| formula | system | theory | remark | result |
|---|---|---|---|---|
| bare amorphous Al2O3 | etch step CH3Cl(g) → CH3 (on 1 O) + Cl (on 1 Al), with the surface's O-Al and O-Al formed, and O-Al parted (CH3Cl breaking its C-Cl bond), 1.11 nm² cell | r²SCAN+rVV10 | not checked against measurements; one patch of a glass that a learned potential made | Ea (from the adsorbed state) 0.97 eV; transition-state energy minus the sum of the isolated reactant energies 0.12 eV; back-reaction barrier 1.75 eV |
| amorphous SiO2 with 4.1 OH per nm² | etch step (*O)2Si(OH)2 + HF(g) → (*O)SiF(OH)2 + *OH (HF breaking the Si-O back bond), at a site where one Si atom starts bonded to O at 1.60, O at 1.63, O at 1.64, O at 1.64 Å, 1.45 nm² cell | ωB97M-V//r²SCAN+rVV10 with a CCSD(T) cluster correction | r2SCAN+rVV10 missed its lab check on barriers; one patch of a glass that a learned potential made; one site of one small amorphous model; the surface is metastable, as it has a lower form | Ea from the adsorbed state 1.26 eV; transition-state energy relative to the final state, ETS − EFS 1.08 eV |
| 2×1-reconstructed diamond(001) surface, otherwise fully H-terminated | reaction SiH2(g) → SiH2* (addition to dangling bonds; one Si atom bonds to the bare site) at a bare C atom, H bonded to a neighbouring C, A = 1.01 nm² per cell | r²SCAN+rVV10 | this method missed its lab check on barriers; no saddle was found | activation energy from the start of the reaction path 0.00 eV |
| Cl-terminated Si0.5Ge0.5(100)-(2×1) surface with one Cl per dimer atom | etch step (*Ge)(*Si)GeCl2 + Cl(g) → (*Si)GeCl3 + *Ge• (Cl• breaking the Ge-Ge back bond; once the site has reacted with 1 Cl2), at a site where one Ge atom starts bonded to Cl at 2.18, Cl at 2.27, Si at 2.44, Ge at 2.53 Å, 1.22 nm² cell | HSE06-D3(BJ)//r²SCAN+rVV10 with a CCSD(T) cluster correction | this method missed its lab check on barriers; includes the strain of a crowded layer; one random arrangement of the alloy; semilocal DFT tends to lower or remove radicals' barriers; the saddle may be that of another motion | Ea from the adsorbed state 0.06 eV; transition-state energy relative to the final state, ETS − EFS 1.82 eV |
| Ge(100)-(2×1):OH,H with one OH and one H per dimer and the OH groups aligned along one side of the row | reaction O-H* + AlMe2(OiPr) → O-AlMe(OiPr)* + CH4 (first ligand exchange), A = 1.28 nm² per surface cell | r²SCAN+rVV10 | this method missed its lab check on barriers | Ea from the adsorbed state 0.94 eV; ΔE‡ measured from the infinitely separated reactants -1.00 eV; reverse activation energy from the adsorbed products 1.28 eV |
| hydroxylated monoclinic HfO2(-111) with 2.3 terminal OH, 2.3 bridging OH and 2.3 H2O per nm² | reaction O-H* + Ti(OiPr)4 → O-Ti(OiPr)3* + iPrOH (first ligand exchange), A = 1.31 nm² per surface cell | r²SCAN+rVV10 | this method missed its lab check on barriers; a higher saddle may lie on the way | Ea from the adsorbed state 0.72 eV; ΔE‡ measured from the infinitely separated reactants -1.65 eV; reverse activation energy from the adsorbed products 0.24 eV |
| β-Si3N4(0001) surface with 6.0 NH2/nm² and 6.0 NH/nm² | reaction N-SiH2(NEt2)* + NH2 → N-SiH2(NH2)* + NEt2 (ligand's substitution by a radical; following N-H* + SiH2(NEt2)2 → N-SiH2(NEt2)* + HNEt2; the grafted Si is bonded to one NH of the surface), A = 1.50 nm² per surface cell | HSE06-D3(BJ)//r²SCAN+rVV10 with a ωB97M-V cluster correction | not checked against measurements | activation energy from the start of the reaction path 0.32 eV; ΔE‡ measured from the infinitely separated reactants 0.04 eV; reverse activation energy from the adsorbed products 0.81 eV; Ea,overall incl. desorption (largest energy increase from any state to a later one) 0.32 eV |
| otherwise clean silicon(001)-2×1, strained by −1.5% in-plane | reaction SiH2Cl* → SiH2* + Cl* (decomposition of an adsorbed fragment; the group's Cl moves to a surface Si atom that is three or more bonds from its site, and its Si atom bonds to a surface Si atom that is two bonds from its site) at the two atoms of one dimer (Si-SiH2Cl and Si-Cl), A = 2.29 nm² per surface cell | HSE06-D3(BJ)//r²SCAN+rVV10 | r2SCAN+rVV10 missed its lab check on barriers; a state with two lone dangling bonds may have a lower, spin-polarized form; the reference surface relaxed to a lower form | reaction barrier 0.45 eV; reverse barrier height Eb,rev 0.91 eV |